Simulation summary

Calculations on orthorhombic ordered HfSn0.5Ge0.5O4 [Immm, orthorhombic] (+1.2% uniaxial strain parallel to [100]) with PBEsol yield a distance from hafnium to the furthest atom in its first coordination sphere of 2.082 angstrom and an average strain perpendicular to the loading direction of -0.393 %.
With r2SCAN, we obtain for monoclinic MnCu2F6 [P21/c, monoclinic] a total magnetic moment per atom of 0.33 μ_B/atom.
Calculations on cubic BaZrO3 [Pm-3m] (started as P4mm) with PBEsol yield a lowest Γ-point phonon frequency excluding acoustic modes (imaginary reported as negative) of 88.59 1/cm, an average high-frequency dielectric constant of 4.934, a direction-averaged n(0) of 2.221 and a Δn (ne − no) of 0.000. In the lab, BaZrO3 (Pm-3m) shows an electronic permittivity of 4.
With MACE-MPA-0 (machine-learned potential), we obtain for TaRuCo2 [P4/mmm] a mean atomic volume of 13.1 A^3/atom.
Calculations on Te2MoO9 [Cmmm] with r2SCAN (remark: doubtful) yield a mh* (harmonic average over directions) of 1.578 m_0.
Calculations on hexagonal Pd3Ni3GeSi2 [P-6, hexagonal] (biaxial ε∥ = -1%, (0001) plane) with PBEsol yield an average DOS within approximately ±0.2 eV of the Fermi level of 0.256 states/eV per atom, a ΔE vs. the undeformed cell of 1.292 meV per atom and an average in-plane stress (tensile positive) of -1.299 GPa.
Calculations on K2AgF4 [C2/m] with PBE+D3(BJ) yield an average DOS within approximately ±0.2 eV of the Fermi level of 0.601 states/eV per atom.
Calculations on a 2D sheet of TiSSe with SevenNet-l3i5 (machine-learned potential) yield a heat of formation of -1.22 eV per atom.